Compound & Case & Method & Remark & Result \\
\hline
Zn on Al's site near the interface of amorphous Al2O3 on amorphous InGaZnO4 & 2.0 Å into the amorphous Al2O3 from interface 2, at a site bonded to 4 O & TASK & one site in one model; one charge is only metastable; the glass itself may hold the carrier; involves a charge at which the stack's own anions bond to each other; not converged with the cell's size; the same calculation in HSE06 missed its lab check & transition level above valence band of amorphous InGaZnO4 (+1/0) -0.31 eV; transition level above valence band of amorphous InGaZnO4 (+1/-1) -0.03 eV \\
near-interface C_O with added H in a-SiO$_{2}$/a-InGaZnO$_{4}$ (model 2) & 3.7 Å deep in a-InGaZnO$_{4}$, measured from interface 1 & HISS & one site in one model; one charge is only metastable; the glass itself may hold the carrier; includes a wider rearrangement of the stack; an unsure charge correction; the same calculation in HSE06 missed its lab check & transition level above valence band of amorphous InGaZnO4 (+3/+2) 3.66 eV \\
Ga_Hf near the a-HfO$_{2}$/a-InGaZnO$_{4}$ interface & distance to interface 2 = 0.6 Å, in a-HfO$_{2}$, O coordination number 8 & DFT (r2SCAN) & one site in one model; a metastable level in HSE06; the glass itself may hold the carrier; involves a charge at which the stack's own anions bond to each other; the same calculation in HSE06 missed its lab check & transition level above valence band of amorphous InGaZnO4 (+1/0) 0.60 eV \\